Computed values

According to r2SCAN meta-GGA, orthorhombic perovskite LuCoO3(100) (10.8-Å-thick slab) has a CBM depth below vacuum of 4.7 eV.